## silanol-terminated SiO2 (α-cristobalite, (101) face) with 4.9 single ≡Si–OH sites per nm², C atom (in a molecule with no bond to the surface; bonded to 3 H and C) of intact adsorbed acetic acid, surface concentration Γ = 0.61 nm⁻²
r2SCAN on r2SCAN+rVV10 geometries results
Bader charge of C (ground state): 0.02 e
Bader charge of C (with the core hole, counting its charge): -1.12 e
adsorbate's gain of Bader electrons with the core hole (which overstates the charge transfer): 0.06

## clean (0001) surface of ruthenium, C atom (bonded to H, 2 C and Zr; one of 5 alike) of intact adsorbed ZrCp(NMe2)3, surface concentration Γ = 0.99 nm⁻²
r2SCAN on r2SCAN+rVV10 geometries results
remark: the hole is probably overscreened in this small cell; a charge-transfer final state, so the main line may lie higher
Bader charge of C (with the core hole, counting its charge): -1.28 e
adsorbate's gain of Bader electrons with the core hole (which overstates the charge transfer): 0.81

## clean (111) surface of copper, C atom (bonded to 3 H and Al; one of 2 alike) of intact adsorbed AlMe2F, surface concentration Γ = 1.14 nm⁻²
r2SCAN on r2SCAN+rVV10 geometries results
Bader charge of C (ground state): -0.73 e
Bader charge of C (with the core hole, counting its charge): -1.37 e
adsorbate's gain of Bader electrons with the core hole (which overstates the charge transfer): 0.39

## bare Co(0001), C atom (in C8H10O2Ru; bonded to 3 H and C; one of 2 alike) of the adsorbed product of the step Ru(dmbd)(CO)3 → Ru(dmbd)(CO)2* + CO* (dmbd = 2,3-dimethylbutadiene), coverage 1.19 per nm²
r2SCAN on r2SCAN+rVV10 geometries results
remark: the product may have lower forms
Bader charge of C (ground state): -0.01 e
Bader charge of C (with the core hole, counting its charge): -1.13 e
adsorbate's gain of Bader electrons with the core hole (which overstates the charge transfer): 0.70

## clean (100) surface of TiN, C atom (bonded to 3 H and Si; one of 3 alike) of intact adsorbed SiHMe3, surface concentration Γ = 0.86 nm⁻²
r2SCAN on r2SCAN+rVV10 geometries results
remark: the hole is probably overscreened in this small cell
Bader charge of C (with the core hole, counting its charge): -1.49 e
adsorbate's gain of Bader electrons with the core hole (which overstates the charge transfer): 0.55

## Ir(111), with a quarter layer of O in fcc hollows (2×2), C atom (in C2H5; bonded to 3 H and C) of reacted ZnEt2 (split into C2H5Zn (on Ir) and C2H5 (on Ir)), coverage 0.98 per nm²
r2SCAN on r2SCAN+rVV10 geometries results
remark: other products may be lower
Bader charge of C (ground state): -0.01 e
Bader charge of C (with the core hole, counting its charge): -1.13 e
adsorbate's gain of Bader electrons with the core hole (which overstates the charge transfer): 0.51

## clean CoSi2(111) surface with Si–Co–Si trilayer termination, C atom (bonded to 3 H and N; one of 4 alike) of intact adsorbed Zr(NEtMe)4, surface concentration Γ = 0.91 nm⁻²
r2SCAN on r2SCAN+rVV10 geometries results
Bader charge of C (ground state): 0.27 e
Bader charge of C (with the core hole, counting its charge): -0.82 e
adsorbate's gain of Bader electrons with the core hole (which overstates the charge transfer): 0.52
range of the initial-state C 1s shifts over the like atoms (highest less lowest): 0.13 eV

## 2×1-reconstructed Si(100) slab with both atoms of every dimer singly Cl-terminated, C atom (in C4H8O; bonded to H, O and C, and to Si of the surface) of reacted butanal (inserted into a surface Si-Si bond), surface concentration Γ = 0.85 nm⁻²
r2SCAN on r2SCAN+rVV10 geometries results
remark: other products may be lower
Bader charge of C (ground state): -0.21 e
Bader charge of C (with the core hole, counting its charge): -0.86 e
adsorbate's gain of Bader electrons with the core hole (which overstates the charge transfer): 0.38

## bare Rh(111), C atom (in C8H10O2Ru; bonded to 2 H, C and Ru; one of 2 alike) of the adsorbed product of the step Ru(dmbd)(CO)3 → Ru(dmbd)(CO)2* + CO* (dmbd = 2,3-dimethylbutadiene), coverage 1.01 per nm²
r2SCAN on r2SCAN+rVV10 geometries results
remark: the product may have lower forms
Bader charge of C (ground state): -0.11 e
range of the initial-state C 1s shifts over the like atoms (highest less lowest): 0.08 eV

## Mo(110), with half a layer of O in threefold hollows (2×1), C atom (bonded to 3 H and C; C-C 1.52 Å; one of 2 alike) of intact adsorbed GaEt3, coverage 0.89 per nm²
r2SCAN on r2SCAN+rVV10 geometries results
remark: at best metastable, as a reacted form is lower
Bader charge of C (ground state): 0.01 e
Bader charge of C (with the core hole, counting its charge): -1.08 e
adsorbate's gain of Bader electrons with the core hole (which overstates the charge transfer): 0.33
range of the initial-state C 1s shifts over the like atoms (highest less lowest): 0.10 eV

## hydroxylated monoclinic HfO2(-111), with 2.3 terminal OH and 2.3 bridging OH per nm², C atom (in C6H17HfN2O; bonded to 3 H and N; one of 2 alike) of the adsorbed product of the step O-Hf(NEtMe)3* + H2O → O-Hf(NEtMe)2(OH)* + HNEtMe (earlier: Hf(NEtMe)4 binds at O-H and loses NEtMe as HNEtMe), coverage 0.76 per nm²
r2SCAN on r2SCAN+rVV10 geometries results
remark: the product may have lower forms
Bader charge of C (ground state): 0.39 e
Bader charge of C (with the core hole, counting its charge): -0.73 e
adsorbate's gain of Bader electrons with the core hole (which overstates the charge transfer): 0.17
range of the initial-state C 1s shifts over the like atoms (highest less lowest): 0.07 eV

## sapphire (alumina), C_Al–C_Al, charge +2, atom: C with 3 O at 1.27 to 1.32 Å, part of the defect
r2SCAN results
Bader charge of C (ground state): 2.30 e

## β-Si3N4(0001) with 6.0 OH and 6.0 NH per nm², C atom (in C8H25HfN4; bonded to 3 H and N; C-N 1.48 Å; one of 2 alike) of reacted Hf(NMe2)4 (turned into C8H25HfN4 (with H from the slab, on O)), coverage 0.67 per nm²
r2SCAN on r2SCAN+rVV10 geometries results
remark: the surface is metastable, as it has a lower form; other products may be lower
Bader charge of C (ground state): 0.28 e
Bader charge of C (with the core hole, counting its charge): -0.80 e
adsorbate's gain of Bader electrons with the core hole (which overstates the charge transfer): 0.07
range of the initial-state C 1s shifts over the like atoms (highest less lowest): 0.12 eV

## 4H-silicon carbide, S_Si, 4H polytype, charge -2, on the Si site with 4 C at 1.88 to 1.89 Å, atom: C with 3 Si at 1.84 to 1.91 Å and 1 S at 1.86 Å, 1.9 Å from the defect
r2SCAN results
Bader charge of C (ground state): -2.13 e
change in the Bader charge of C (from the perfect crystal): 0.60 e

## amorphous InGaZnO4 with 6.9 OH groups/nm², C atom (in C6H17N2OZr; bonded to 3 H and C; one of 2 alike) of the adsorbed product of the step O-Zr(NEtMe)3* + H2O → O-Zr(NEtMe)2(OH)* + HNEtMe (earlier: Zr(NEtMe)4 binds at O-H and loses NEtMe as HNEtMe), surface concentration Γ = 0.86 nm⁻²
r2SCAN on r2SCAN+rVV10 geometries results
remark: one small patch, and a learned potential made the glass; the surface is metastable, as it has a lower form; the product may have lower forms
Bader charge of C (ground state): 0.01 e
Bader charge of C (with the core hole, counting its charge): -1.13 e
adsorbate's gain of Bader electrons with the core hole (which overstates the charge transfer): 0.13
range of the initial-state C 1s shifts over the like atoms (highest less lowest): 0.29 eV

## beta-Ga2O3 (space group C2/m), C on O's site next to C on O's site, charge -2, on the O site with 3 Ga at 1.84 to 1.94 Å, atom: C with 1 C at 1.58 Å and 3 Ga at 1.91 to 1.96 Å, part of the defect
r2SCAN results
Bader charge of C (ground state): -1.08 e